Computed values

Within ωB97M-V/SMD//B3LYP-D4, the aqueous cleavage of the Si-O bond of SiF2-O in the ring SiF2O(SiH2O)2 (a cluster model of strained SiO2) by F⁻ (3 additional explicit H₂O, etchant at 1 mol L⁻¹, associative reaction path) (remark: this method missed its lab check; in ωB97M-V/SMD it lies below a neighboring minimum, so is no barrier from that side) is found to have a Gibbs energy of the first transition state relative to the separated reactants (Si-F forms, 25 °C) of 6.8 kJ/mol.
Within PBE0-D3(BJ)/SMD//B3LYP-D4, the rupture of the silicon-silicon bond in SiH(OSiH₃)(SiH₃)-SiH₃ (a molecular model of native oxide on Si) on attack by the OH⁻ ion in water (3 additional explicit H₂O, etchant at 1 mol L⁻¹, associative reaction path) (remark: this method missed its lab check; in ωB97M-V/SMD it lies below a neighboring minimum, so is no barrier from that side) is found to have a Gibbs energy of the first transition state relative to the separated reactants (Si-O forms and H transfer, 25 °C) of 37.0 kJ/mol.
the aqueous cleavage of the Si-F bond of SiH3-F by OH⁻ (3 further explicit waters, etchant at 1 mol/L, associative path) was studied in ωB97M-V/C-PCM//B3LYP-D4 (remark: this method missed its lab check; no saddle was found, so a constrained structure stands in for it; in ωB97M-V/SMD it lies below a neighboring minimum, so is no barrier from that side), where its Gibbs energy of the first transition state relative to the separated reactants (Si-O forms and H transfer, 25 °C) equals 33.0 kJ/mol.
the reaction of the F⁻ anion with Si(OH)₃–NHSi(CH₃)₃ (model compound for SiCN) that cleaves the Si–N linkage in water (3 additional explicit H₂O, etchant at 1 mol L⁻¹, associative reaction path) was studied in PBE0-D3(BJ)/SMD//B3LYP-D4 (remark: this method missed its lab check; in ωB97M-V/SMD it lies below a neighboring minimum, so is no barrier from that side), where its Gibbs energy of the first transition state relative to the separated reactants (Si-F forms, 25 °C) equals 47.3 kJ/mol.
Within r2SCAN-D4/SMD//B3LYP-D4, OH⁻-mediated Si–Ge bond scission in the SiGe model cluster Si(GeH₃)F₂-GeH₃ in water (3 additional explicit H₂O, etchant at 1 mol L⁻¹, associative reaction path) (remark: this method missed its lab check; in ωB97M-V/SMD it lies below a neighboring minimum, so is no barrier from that side) is found to have a Gibbs energy of the first transition state relative to the separated reactants (Si-O forms and 2 H transfers, 25 °C) of 30.4 kJ/mol.
Within LC-ωPBE-D3(BJ)/SMD//B3LYP-D4, the aqueous cleavage of the Si-H bond of Si(OSiH3)3-H (a cluster model of silicon's native oxide) by H3PO4 (3 further explicit waters, etchant at 1 mol/L, associative path) (remark: this method missed its lab check; in ωB97M-V/SMD it lies below a neighboring minimum, so is no barrier from that side) is found to have a Gibbs energy of the first transition state relative to the separated reactants (Si-O forms and H transfer, 25 °C) of 62.7 kJ/mol.
Within r2SCAN-D4/SMD//B3LYP-D4, aqueous-phase Si–O bond scission by HF in the Si model cluster SiH(SiH₃)₂-OH (3 additional explicit H₂O, etchant at 1 mol L⁻¹, associative reaction path) (remark: this method missed its lab check; in ωB97M-V/SMD it lies below a neighboring minimum, so is no barrier from that side) is found to have a Gibbs energy of the first transition state relative to the separated reactants (Si-F forms and 2 H transfers, 25 °C) of 50.4 kJ/mol and a Gibbs energy of the second transition state relative to the separated reactants (Si-O breaks and 2 H transfers, 25 °C) of 51.8 kJ/mol.
Within r2SCAN-D4/SMD//B3LYP-D4, F⁻-assisted hydrolysis of the Ge–Si bond in GeH₂(SiH₃)-SiH₃ (SiGe cluster model) in aqueous solution (direct mechanism with no adduct intermediate, 3 additional explicit waters, etchant concentration 1 mol/L) (remark: this method missed its lab check; no saddle was found, so a constrained structure stands in for it) is found to have a Gibbs energy of the first transition state relative to the separated reactants (Ge-O forms, Ge-Si breaks and H transfer, 25 °C) of 176.0 kJ/mol.